Formula & Space group & Theory & Remark & Result \\
\hline
TlO4Cl & F-43m & DFT-LDA & - & CBM effective mass 0.73 m₀ \\
ordered Cd0.5Hg0.5Se0.75Te0.25 & Pm, #6 & DFT (r2SCAN) & doubtful: so small a gap may close between the k-points & calculated electronic band gap 0.06 eV \\